Calculated properties

SiO2/Si0.75Ge0.25(110) strained to Si, Si dangling bond (backed by three Si, a centre of the Pb family) with P in place of the Si near the interface, in the Si0.75Ge0.25, 0.8 Å away from interface 2 / HISS (remark: one site in one model; shallow levels aren't counted) / defect charge q stable over the whole Si0.75Ge0.25 bandgap 0.00 e
V_O defect in the vicinity of the interface between HfO2/SiO2 and Si0.75Ge0.25(001) coherently strained to Si, in amorphous SiO2, 2.8 Å from interface 1, where SiO2 meets the top (001) surface of Si0.75Ge0.25 / HSE (remark: one site in one model; shallow levels aren't counted) / defect charge q stable over the whole Si0.75Ge0.25 bandgap 0.00 e
Ga on Si's site near the interface of pseudomorphic Si0.75Ge0.25 on Si(001), 2.1 Å into the Si0.75Ge0.25 from interface 1, at a site bonded to 4 Si / TASK (remark: one site in one model; shallow levels aren't counted) / defect charge q stable over the whole Si0.75Ge0.25 bandgap -1 e